| formula | case | method | average nearest-neighbor distance [Å] | height difference between the highest and lowest nuclei in the film [Å] | shortest interatomic contact [Å] |
|---|---|---|---|---|---|
| bcc Mo | (001) slab, t_film = 9.4 Å | r2SCAN | 2.639 | 7.560 | 2.614 |